Q: What does r2SCAN give for rubidium-intercalated graphite (RbC$_{8}$)?
A: The CIELAB lightness L* is 68, the CIELAB a* is 8, the colour coordinate b* is 80 and the CIELAB chroma is 80.

Q: What does r2SCAN give for SrGaGe [No. 44]?
A: The CIELAB lightness L* is 68, the CIELAB a* is -7, the colour coordinate b* is -5 and the CIELAB chroma is 9.

Task: estimate the r2SCAN result for Y$_{6}$Rh$_{5}$Pd [No. 65].
Answer: CIELAB lightness L* 73, CIELAB a* 9, colour coordinate b* 12 and CIELAB chroma 15

Q: What does r2SCAN give for PdPt4Au4 [I4/mmm]?
A: The CIELAB lightness L* is 84, the CIELAB a* is 1, the colour coordinate b* is 5 and the CIELAB chroma is 5.